BF3/β-Ga2O3(010) adsorption system, bare surface, coverage 0.73 per nm², intact by r²SCAN+rVV10 (remark: the surface is metastable, as it has a lower form) -> net Bader charge on the adsorbate 0.02 e, vacuum level shift on adsorption 0.28 eV